DFT results

YGa2 (P6/mmm), +3% uniaxial strain along [0001]; r2SCAN (remark: doubtful: the differences between the cells may be largely numerical noise or rounding); lowest zone-centre optic mode frequency (negative when imaginary): 53.97 cm⁻¹
orthorhombic SnSiO4 (Cmmm, No. 65), ε_biax = +0.8% in the (100) plane; LDA; lowest zone-centre optic mode frequency (negative when imaginary): 140.0 cm⁻¹; orientationally averaged electronic relative permittivity ε_r,∞: 4.080
orthorhombic Sn4MgBa3O12 (Pmm2, No. 25); rigid-ion Morse (force field); lowest zone-centre optic mode frequency (negative when imaginary): -129.3 cm⁻¹
MgZn3S3Te (P3m1), -1.5% uniaxial strain along [11-20]; PBEsol; lowest zone-centre optic mode frequency (negative when imaginary): 41.01 cm⁻¹
trigonal GaInP2 (P3m1, No. 156), ε_biax = +1.5% in the (0001) plane; PET-OMat-S+D3(BJ) (machine-learned potential); lowest zone-centre optic mode frequency (negative when imaginary): 44.05 cm⁻¹
Pb3CaI8, 2D form; PET-MAD-S 1.6 (machine-learned potential); lowest zone-centre optic mode frequency (negative when imaginary): 26.27 cm⁻¹
trigonal MnHgTe2 (P-3m1, No. 164); LDA (remark: doubtful: it relaxed to a cell whose proportions differ from the given one's by over 8%); lowest zone-centre optic mode frequency (negative when imaginary): 25.94 cm⁻¹
trigonal CrWTaC (P-3m1, No. 164); PET-OMat-S (machine-learned potential); lowest zone-centre optic mode frequency (negative when imaginary): 28.98 cm⁻¹